{"formula": "Si0.5Ge0.5(100)-(2×1), with one H on each dimer atom", "case": "etch step (*Ge)2(*SiH)Ge• + NF3(g) → (*Ge)2(*SiH)GeF + NF2(g) (the dangling bond taking F from NF3), 1.22 nm² cell", "xc": "rev-vdW-DF2//r2SCAN+rVV10", "remark": "not checked against measurements; one random arrangement of the alloy", "adsorption energy E_ads before reaction (negative = exothermic) [eV]": -0.15, "ΣE(isolated products) − ΣE(isolated reactants) [eV]": -2.08, "final-state energy relative to the separated reactants (products still adsorbed) [eV]": -2.23, "desorption energy of the gas-phase product [eV]": 0.16}
{"formula": "O vacancy in a stack of amorphous Al2O3 sandwiched between W(110) electrodes, with an excess of 6.2 O per nm²", "case": "amorphous Al2O3 region, 5.7 Å away from the last atomic plane of the electrode at interface 2, bonded to 3×Al, 8.8×10¹³ cm⁻²", "xc": "hybrid DFT (HSE06)", "remark": "one site in one model; not checked against measurements", "formation energy at the Fermi energy of the electrode, using the O2 molecule as the chemical potential reference [eV]": 6.56, "energy change on transferring O from this site to an interstitial site within the gate metal (negative if favorable) [eV]": 7.32, "energy to move O from this site to the nearer interface (negative if favorable) [eV]": 2.68}
{"formula": "monoclinic ZrO2", "case": "arsenic substituting for oxygen (As_O), at the O site with 3 Zr neighbors (average distance 2.09 Å), spin moment 0 μB in the +7 charge state and 1 μB in the +6 charge state", "xc": "hybrid DFT (HSE06)", "remark": "it has rearranged away from the named sites; one charge is never the lowest (negative U); an unsure charge correction; the carrier changes its orbital on the way; one vibration describes it poorly; the host also self-traps holes; such barriers missed their lab check, and real ones can be far lower", "ΔEb for hole capture, q = +6 (classical, from potential energy curves along the configuration coordinate) [eV]": 0.01, "non-radiative hole-capture barrier by Marcus theory, starting from charge state +6 [eV]": 0.01}
{"formula": "amorphous Ga-Zn mixed oxide with a molar Ga-to-Zn ratio of 1:5", "case": "O atom (bonded to 4 Zn; 3.22 Å from the defect) at an O vacancy (charge 0; the missing O was bonded to 4 Zn; nearest metals Zn at 1.3 Å, Zn at 1.7 Å, Zn at 1.8 Å, Zn at 2.9 Å and Zn at 3.5 Å)", "xc": "LAK on r2SCAN geometries", "remark": "such values missed their lab check; a learned potential made the glass", "¹⁷O quadrupole coupling C_Q (eQV_zz/h) [MHz]": -1.64}
{"formula": "Ge(111) covered by 1 ML H (one per top Ge atom)", "case": "etch step (*Ge)GeH2Cl + H(g) → *Ge• + GeH3Cl(g) (H• breaking the last Ge-Ge back bond), 1.25 nm² supercell", "xc": "r2SCAN+rVV10", "remark": "this method missed its lab check on barriers; semilocal DFT tends to lower or remove radicals' barriers", "activation energy from the adsorbed state [eV]": 0.06, "transition-state energy vs. reactants at infinite separation [eV]": 0.01, "reverse reaction barrier with the products still adsorbed [eV]": 1.23, "effective barrier including desorption, defined as the largest rise from any state to a later state [eV]": 0.26}
{"formula": "ordered ZnSe0.25S0.75", "sg": "P-43m", "case": "boron substituting for selenium (B_Se), chemically ordered alloy, growth conditions giving the lowest formation energy, Δμ(B) = -0.04 eV, Δμ(Se) = -1.7 eV with respect to elemental B and Se", "xc": "r2SCAN with HSE06 band edges", "remark": "an unsure finite-size correction; not checked against measurements", "ΔEf(q = +5) with the Fermi energy at the VBM [eV]": 1.19, "ΔEf(q = +4) with the Fermi energy at the VBM [eV]": 1.68, "ΔEf(q = -3) with the Fermi energy at the VBM [eV]": 11.24}
{"formula": "HfO2:(Al,Nb) in the polar Pca2₁ phase, on 6.25% and 6.25% of cation sites respectively", "case": "(001) thin film, 0% epitaxial strain, one Hf28Al2Nb2O64 SQS supercell, lowest unconstrained path found for ferroelectric switching of 32 f.u.", "xc": "HSE06 on r2SCAN+rVV10 geometries", "calculated band gap (at the transition state) [eV]": 4.81}
{"formula": "hydroxyl-covered anatase TiO2(001) with a terminal OH density of 4.7 × 10¹⁴ cm⁻²", "case": "surface O atom (bonded to H and 2 Ti; 1.2 Å below the adsorbate-free surface's top heavy atom) beside intact adsorbed MoF6, surface coverage 0.78 nm⁻²", "xc": "PBEsol ΔSCF on r2SCAN+rVV10 geometries", "remark": "its lab check passed, but had no case like this; the real surface's full reconstruction is left out; at best metastable, as a reacted form is lower", "O 1s BE (vs. E_vac of the adsorbate-free surface, one-point calibration to experiment) [eV]": 537.10, "ΔEB(O 1s) relative to the substrate line [eV]": 1.41}
{"formula": "gas-phase reaction Nb(SiH3)Cl4 → NbCl4 + SiH3", "xc": "ωB97M-V//PBE0-D3(BJ)", "remark": "not checked against measurements", "free energy change ΔG for the reaction at 700 K, 1 bar [kJ/mol]": 20}
{"formula": "amorphous In-Ga mixed oxide with a molar In-to-Ga ratio of 1:1", "case": "O atom (bonded to 2 In and 1 Ga; to 2 In and 2 Ga without the defect; 2.66 Å from the defect) at an O vacancy (charge +2; the missing O was bonded to 2 In and 2 Ga; nearest metals Ga at 2.0 Å, Ga at 2.1 Å, In at 2.4 Å, In at 2.5 Å and Ga at 3.2 Å)", "xc": "DFT (r2SCAN)", "remark": "such values missed their lab check; a learned potential made the glass", "¹⁷O quadrupole coupling C_Q (eQV_zz/h) [MHz]": 5.43, "electric field gradient asymmetry parameter": 0.43}
{"formula": "In diffusion along the coincidence interface of Rh(111) with Al-terminated α-Al2O3(0001)", "case": "coincidence-site match of 3:1 surface cells, θ = 30°, Al2O3 strain -2.2%, -2.2%", "xc": "DFT (PBEsol)", "remark": "the same calculation in r2SCAN missed its lab check; an idealized interface; the cell's two interfaces act on each other across the thin layer", "energy of In in the substitutional position above its ground-state configuration there [eV]": 0.11, "relative energy of the substitutional In–vacancy pair on Rh sites, referenced to the most stable In state there [eV]": 0.00}
{"formula": "reaction AlH2(dmap)* → AlH(dmap)* + H* on Al-terminated NiAl(100)", "case": "dmap: 1-dimethylamino-2-propoxide", "xc": "r2SCAN+rVV10//rev-vdW-DF2", "remark": "this method puts whole depositions too far uphill", "ΔrE for separately adsorbed species [eV]": 0.24}
{"formula": "wurtzite AlN", "sg": "P6_3mc", "case": "boron-scandium pair (B_Al–Sc_Al), charge -1, spin 1/2, about C1 symmetry, nucleus: Sc with 5 N at 2.08 to 2.86 Å, part of the defect and with the most spin", "xc": "PBEsol on HSE06 geometries", "remark": "not checked against measurements", "scandium-45 quadrupole coupling constant (QCC) [MHz]": -20.4}
{"formula": "Zn2SnO4 (P4122) with W on 6.25% of the Sn sites (7.7×10²⁰ cm⁻³)", "case": "periodic array of neutral dopants, at the undoped r2SCAN lattice, no spin-orbit coupling", "xc": "LAK on r2SCAN geometries", "remark": "not checked against measurements; dopant states pin the Fermi level, so the carrier count is an estimate", "⟨E⟩ − E_VBM of the lowest majority-spin W d conduction-band level [eV]": 3.15, "low-energy edge of the first majority-spin tungsten d level in the conduction band, referenced to the valence band top [eV]": 3.14, "lowest majority-spin W d CB resonance, upper edge above Ev [eV]": 3.16, "occupancy of the lowest majority-spin W d resonance in the conduction band [%]": 7, "W contribution to the lowest W d level in the conduction band, majority-spin channel [%]": 73}
{"formula": "pristine In0.5Ga0.5As(110)", "case": "surface Ga atom (bonded to 3 As, and to O of the adsorbate; 0.6 Å below the adsorbate-free surface's top heavy atom) beside intact adsorbed MoO2Cl2, surface coverage 0.69 nm⁻²", "xc": "r2SCAN ΔSCF on r2SCAN+rVV10 geometries", "remark": "its lab check passed, but had no case like this; the alloy is an ordered stand-in", "ΔEB(Ga 2p3/2) relative to the substrate line [eV]": -0.02, "Ga 2p3/2 CLS in the initial-state approximation, relative to the substrate peak [eV]": -0.33, "Ga 2p3/2 XPS shift due to final-state effects, measured from the substrate's own peak [eV]": 0.31}
{"formula": "Si4O5N2 (amorphous)", "case": "reaction Si-N + H2 → Si-H + H-N of one molecule with one Si-N bond, single representative site, d(Si–N) = 1.73 Å, attacked Si coordination: 2 O + 2 N, leaving N coordination: 3 Si, ∠Si–N–Si = 131° and 131° to the breaking bond", "xc": "r2SCAN+rVV10", "remark": "barely checked against measurements; a learned potential made the glass; probably about 0.2 eV too low, to judge by coupled cluster on molecules; the attacked bond doesn't fully break; a higher saddle may lie on the way", "reaction barrier measured from the free molecule and the empty glass [eV]": 2.57, "ΔE‡ relative to the molecule's lowest minimum beside the bond [eV]": 2.70}